formula & symmetry & system & functional & result \\
\hline
BaSrCaS3 & C2/m & - & r2SCAN & volume 27.9 Å³ per atom \\
CdGaSbSe & No. 160 & - & SevenNet-l3i5 (machine-learned potential) & volume 29.9 Å³ per atom \\
Br$_4$GeK$_2$ & No. 12 & +0.5% biaxial strain parallel to (001) & LDA & calculated lowest direct bandgap 2.433 eV \\
As$_2$Ba$_4$BrH & No. 166 & - & r2SCAN & volume 35.5 Å³ per atom \\